DFT results

Q: What does PET-OMat-S (machine-learned potential) give for Si5C3 in P-43m ((001) plane strained biaxially by -1.5%)?
A: The lowest ω_opt(Γ) (< 0 if imaginary) is 250.3 cm⁻¹.

Q: What does PBEsol give for RbYCdN2 in P-4m2?
A: The atomic volume is 22.7 Å³/atom.

Q: What does rev-vdW-DF2 give for MgZnF4 in I41/amd (under 7.5 GPa pressure)?
A: The electron effective mass is 0.46 m0.

Q: What does HSE06 give for K4MnPtF12 in R-3m?
A: The largest local magnetic moment (spin contribution) is 2.571 μ_B.

Q: What does LAK give for a two-dimensional crystal of MoSeTe (uniaxial ε = +1.5% along the shortest lattice translation)?
A: The calculated direct band gap is 1.361 eV.

Task: estimate the r²SCAN result for MoReS3Se in Pm ((001) plane strained biaxially by +2%).
Answer: average DOS within approximately ±0.4 eV of the Fermi level 0.421 states/eV per atom

Q: What does PBE give for Rb2IBr in P4/mmm?
A: The second-order elastic constant C33 is 28.98 GPa and the second-order elastic constant C44 is 2.94 GPa.

Q: What does r²SCAN give for Si5GeN8 in Pm?
A: The formation enthalpy is -1.09 eV/atom.

Task: estimate the PBEsol result for IrCu in P-6m2.
Answer: atomic volume 13.0 Å³/atom

Task: estimate the MACE-MPA-0 (machine-learned potential) result for Co3NiTe4 in P2/m.
Answer: lowest ω_opt(Γ) (< 0 if imaginary) 60.07 cm⁻¹

Q: What does PBE give for PbZnSeTe in R3m (lattice fixed to that of PbSnSeTe)?
A: The lowest ω_opt(Γ) (< 0 if imaginary) is 20.86 cm⁻¹.

Q: What does PBE give for InGaZnO4 in R3m ((0001) plane strained biaxially by -1.5%)?
A: The total energy per atom referenced to zero strain is 4.500 meV/atom and the mean in-plane stress σ∥ (positive = tensile) is -4.088 GPa.

Q: What does PBE0 give for K2CuSb in Cmcm ((001) plane strained biaxially by +1%)?
A: The calculated direct band gap is 2.644 eV.

Q: What does LAK give for FePtPd in Imm2 (remark: doubtful: it includes the strain energy of another functional's geometry)?
A: The formation enthalpy is -0.25 eV/atom.

Q: What does PBE give for Sr2ZrTiO6 in I4/m ((110) plane strained biaxially by -3%)?
A: The atomic volume is 12.6 Å³/atom.

Task: estimate the PBE+U result for LiTaF3 in R-3 (remark: doubtful).
Answer: electron effective mass 0.21 m0

Task: estimate the MACE-MPA-0+D3(BJ) (machine-learned potential) result for TiSiO4 in C2.
Answer: atomic volume 18.4 Å³/atom

Task: estimate the rSCAN result for Fe7CoPdNi5 in P4mm.
Answer: average DOS within approximately ±0.4 eV of the Fermi level 0.665 states/eV per atom, spin polarisation near the Fermi level -59.76 % and largest local magnetic moment (spin contribution) 2.962 μ_B

Q: What does HSE06@PBE give for a two-dimensional crystal of SiPS3?
A: The calculated band gap is 2.17 eV.

Task: estimate the PBE result for Li2MgMnPd4 in R-3m (-3.6% (0001) biaxial strain, out-of-plane dimension fixed).
Answer: average DOS within approximately ±0.2 eV of the Fermi level 0.233 states/eV per atom, spin polarisation near the Fermi level -3.40 % and largest local magnetic moment (spin contribution) 3.915 μ_B

Task: estimate the PBEsol result for ZrW3Si4 in Pmm2.
Answer: formation enthalpy -0.19 eV/atom

Task: estimate the PBEsol result for TiCu in P-6m2 (under 10 GPa pressure).
Answer: average DOS within approximately ±0.2 eV of the Fermi level 0.946 states/eV per atom and mean Fermi speed 3.200 10⁵ m/s

Q: What does PBEsol give for Ga3AlP3Sb in P3m1 ((10-10) plane strained biaxially by -3%)?
A: The total energy per atom referenced to zero strain is 19.58 meV/atom and the mean in-plane stress σ∥ (positive = tensile) is -4.755 GPa.

Task: estimate the PBEsol result for AgH in P63mc.
Answer: lowest ω_opt(Γ) (< 0 if imaginary) 56.34 cm⁻¹